{"compound": "Rh/Rh(111), single adatom at a B-type step with alternating Rh and Zn edge atoms", "method": "transition-state theory on RPBE with PBEsol's prefactor", "remark": "the same calculation in r2SCAN+rVV10 missed its lab check on barriers; the adatom is metastable, as it's lower once it enters or rearranges the surface; the added element's arrangement is assumed; the prefactor is assumed, and may be tenfold off", "rate per path of descending the step by exchange (25 °C) [s⁻¹]": 3.2e+07, "rate per path of descending the step by exchange (100 °C) [s⁻¹]": 3e+08, "rate per path of descending the step by exchange (250 °C) [s⁻¹]": 3.9e+09, "rate per path of descending the step by exchange (400 °C) [s⁻¹]": 1.6e+10}
{"compound": "hydrogenated amorphous silicon carbon nitride (SiCN:H) with 39 at.% H (model composition Si₃₆N₂₂C₂₈H₅₄)", "system": "one NH3 molecule, bottleneck of one cell, centre to nearest atom in the undisturbed glass: 1.88 Å, closest contact: H–H 1.65 Å, transition state", "method": "r2SCAN+rVV10", "remark": "the glass is a bond-switching model; a lower path may be missing", "harmonic wavenumber of the guest with the glass held still (7th highest mode) [cm-1]": 480, "harmonic wavenumber of the guest with the glass held still (8th highest mode) [cm-1]": 420, "harmonic wavenumber of the guest with the glass held still (9th highest mode) [cm-1]": 290, "harmonic wavenumber of the guest with the glass held still (10th highest mode) [cm-1]": 270, "harmonic wavenumber of the guest with the glass held still (11th highest mode) [cm-1]": 230}
{"compound": "the gas-phase ion-pair formation e⁻ + GeF2 → GeF⁺ + F⁻ + e⁻", "method": "PBE0-D3(BJ)//ωB97X-D3(BJ)", "remark": "not checked against measurements", "thermochemical threshold energy at 0 K [eV]": 9.85}
{"compound": "β-trisilicon tetranitride", "space_group": "P6₃/m", "system": "Mg_Si, overall spin moment 2 μB when the defect charge is 0, 1 μB when it is -1", "method": "DFT-HSE06", "transition level above valence band (0/-1) [eV]": 0.53, "transition level below conduction band (0/-1) [eV]": 5.23}
{"compound": "amorphous In-Ga-Zn oxide (In:Ga:Zn = 1:3:6)", "system": "O atom (bonded to 2 Ga and 1 Zn; to 2 Ga and 2 Zn without the defect; 2.68 Å from the defect) at an O vacancy (charge +2; the missing O was bonded to 1 In, 1 Ga and 1 Zn; nearest metals Ga at 2.3 Å, Zn at 2.4 Å, In at 2.5 Å, Ga at 2.7 Å and Zn at 3.2 Å)", "method": "LAK on r2SCAN geometries", "remark": "such values missed their lab check; a learned potential made the glass", "quadrupole coupling C_Q of ¹⁷O [MHz]": 4.94}
{"compound": "amorphous In-Ga mixed oxide with a molar In-to-Ga ratio of 1:1", "system": "O atom (bonded to 2 In and 1 Ga; 3.96 Å from the defect) at interstitial H (charge +1; as a hydroxyl; nearest metals In at 2.6 Å, Ga at 2.8 Å, In at 2.8 Å, Ga at 3.0 Å and Ga at 3.0 Å)", "method": "HSE06 on r2SCAN geometries", "remark": "such values missed their lab check; a learned potential made the glass", "quadrupole coupling C_Q of ¹⁷O [MHz]": 5.56}
{"compound": "gas-phase reaction Fe(CO)4(PF3) → Fe(CO)3(PF3) + CO", "method": "a collision-limit estimate on ωB97M-V//PBE0-D3(BJ)", "remark": "not checked against measurements; unsure, as CCSD(T) disagrees", "log10 of an upper bound on the high-pressure rate constant in s⁻¹ (200 °C)": 3.8, "log10 of an upper bound on the high-pressure rate constant in s⁻¹ (300 °C)": 6.4, "log10 of an upper bound on the high-pressure rate constant in s⁻¹ (400 °C)": 8.3}
{"compound": "gas-phase dissociation Si(NMe2)3(OH)⁺ → Si(NMe2)2(OH) + NMe2⁺", "method": "ωB97M-V//ωB97X-D3(BJ)", "remark": "not checked against measurements; a ground state's spin is unsure; the ion is taken intact, though it has a lower isomer", "dissociation energy at 0 K [eV]": 5.85}
{"compound": "isolated neutral He–Sr diatomic system", "system": "lowest state found, φ defined by V(r) = (Z_1Z_2e²/4πε_0r)φ(r)", "method": "scalar-relativistic r2SCAN", "remark": "not checked against measurements", "screening function (0.3 Å apart)": 0.187, "screening function (0.35 Å apart)": 0.158, "screening function (0.4 Å apart)": 0.135, "screening function (0.45 Å apart)": 0.114, "screening function (0.5 Å apart)": 0.0961, "screening function (0.6 Å apart)": 0.0686}
{"compound": "dissociation of adsorbed CHC(CF₃)O into adsorbed CC(CF₃)O and H on Ir(111)", "method": "harmonic transition-state theory on r2SCAN+rVV10//rev-vdW-DF2", "remark": "the same calculation in rev-vdW-DF2 missed its lab check on barriers", "log10 of the forward rate constant in s⁻¹ (200 °C)": 9.4, "log10 of the forward rate constant in s⁻¹ (300 °C)": 10.1, "log10 of the forward rate constant in s⁻¹ (400 °C)": 10.6, "log10 of the backward rate constant in s⁻¹ (300 °C, per site at unit coverages)": 8.6}
{"compound": "B2 nickel monoaluminide", "space_group": "Pm3̄m", "system": "Be_Al", "method": "DFT-PBEsol", "remark": "not checked against measurements", "relaxation volume [Å³]": -5.3, "slope of the formation energy with tensile biaxial strain in the (001) plane [meV/%]": 40, "slope of the formation energy with tensile strain under uniaxial stress along [100] [meV/%]": 12}
{"compound": "aqueous cleavage of the Hf-O bond of Hf(OH)3-OTi(OH)3 (a cluster model of doped or mixed HfO2) by H2O2 (keeping its O-O bond)", "system": "extra explicit waters: 3, etchant: 1 M, path: new group binds to the metal first", "method": "ωB97M-V/C-PCM//B3LYP-D4", "remark": "this method missed its lab check; includes the metal's uptake of water; the metal may hold too few waters; forms with a further bridge, which can be much lower, were left out", "Gibbs energy of the reactant complex relative to the separated reactants (25 °C) [kJ/mol]": -87.7, "Gibbs energy of the first transition state relative to the separated reactants (Hf-O forms and 2 H transfers, 25 °C) [kJ/mol]": -29.9, "Gibbs energy of the first intermediate relative to the separated reactants (with the bond whole and a new group other than water on the metal, 25 °C) [kJ/mol]": -87.2, "Gibbs energy of the second transition state relative to the separated reactants (Hf-O forms and 2 H transfers, 25 °C) [kJ/mol]": -25.6, "Gibbs energy of the second intermediate relative to the separated reactants (with the bond whole and a new group other than water on the metal, 25 °C) [kJ/mol]": -52.0, "Gibbs energy of the third transition state relative to the separated reactants (Hf-O breaks, 25 °C) [kJ/mol]": 9.7}
{"compound": "gaseous GeCl2I", "system": "name: dichloroiodogermyl radical", "method": "CCSD(T)//ωB97X-D3(BJ)", "remark": "not checked against measurements", "vertical ionization energy [eV]": 8.99, "adiabatic ionization energy [eV]": 8.08, "adiabatic electron affinity [eV]": 3.82}
{"compound": "cubic indium sesquioxide", "system": "(Ga_In + v_O) complex, charge state +2, at the In site coordinated by 6 O at 2.13–2.23 Å", "method": "DFT-r2SCAN", "remark": "such values missed their lab check", "initial-state O 1s binding-energy shift from the perfect crystal (one atom 1.8 Å from the defect's centre) [eV]": 1.21, "initial-state O 1s binding-energy shift from the perfect crystal (one atom 1.9 Å from the defect's centre) [eV]": 0.98, "initial-state O 1s binding-energy shift from the perfect crystal (one atom 2.0 Å from the defect's centre) [eV]": 1.06, "initial-state O 1s binding-energy shift from the perfect crystal (one atom 2.7 Å from the defect's centre) [eV]": 0.68, "initial-state O 1s binding-energy shift from the perfect crystal (one atom 3.1 Å from the defect's centre) [eV]": 0.72, "initial-state O 1s binding-energy shift from the perfect crystal (one atom 3.3 Å from the defect's centre) [eV]": 1.13}
{"compound": "rutile TiO₂ with 2 Al_Ti and 1 V_O per 16-f.u. cell", "system": "lowest-energy arrangement considered, (101) film with in-plane lattice parameters fixed to those of SnO₂, SG P1", "method": "HSE06 on r2SCAN+rVV10 geometries", "remark": "not checked against measurements; the rutile cell can't hold a distortion that may lower it; for one orientation of the dopants", "theoretical band gap [eV]": 3.71}
{"compound": "2H-MoSe₂:Ta (P63/mmc, [Ta] = 3.2×10²⁰ cm⁻³, 2% of Mo sites)", "system": "bulk layered host at its undoped r2SCAN+rVV10 lattice constants, regularly spaced neutral dopants, without spin-orbit effects", "method": "TASK on r2SCAN+rVV10 geometries", "remark": "not checked against measurements", "band velocity relative to the undoped band's (corrected for the array's band folding, at the Fermi surface)": 0.96, "spectral weight kept by the unfolded band (at the Fermi surface) [%]": 79, "share of the band on Ta (at the Fermi surface) [%]": 4.3, "share of the band on the replaced atom before doping (at the Fermi surface) [%]": 1.4}